DFT results

formula; system; functional; remark; result
Y/Nb co-substituted Pca2₁ HfO₂ (Y on 3.12% of cation sites, Nb on 3.12% of cation sites); fully relaxed Hf₃₀YNbO₆₄ supercell, one special quasi-random structure; r²SCAN+rVV10; not checked against measurements; "a-axis length 5.237 angstrom; b-axis lattice parameter 5.025 angstrom; lattice constant c 5.050 angstrom"
the gas-phase ion-pair formation e⁻ + AsH2(SH) → AsH2⁺ + SH⁻ + e⁻; -; B2GP-PLYP-D3(BJ)//ωB97X-D3(BJ); not checked against measurements; thermochemical onset at 0 K 9.67 eV
freestanding ZrO₂ membrane with (101) faces and 8 cation layers, derived from the polar oIII polymorph (Pca2_1); polar axis along c, 1 O replaced by NH on each surface per 37 Å² cell; r²SCAN+rVV10; "not checked against measurements; it may have no barrier to the lower form; only metastable"; "effective coordination number in cation layer 7, counted from the positively polarized surface 6.1; effective coordination number in cation layer 8, counted from the positively polarized surface 5.0"
the aqueous conversion of [Co(H2O2)(O2)(H2O)4]⁺ (octahedral, quintet, ligand bound by 1 O and 1 OH, protonated at O and coordinated O) to [Co(HO2)2(H2O)4]⁺ (octahedral, singlet, ligand bound by 2 O, protonated at O ×2); "balanced by liquid water; ligand, in any protonation state: peroxide"; PBE0-D3(BJ)/SMD//B3LYP-D4 with no outer waters; "not checked against measurements; a ligand is largely a radical, so the oxidation state is only formal"; ΔG⦵ at 25 °C 85.0 kJ mol⁻¹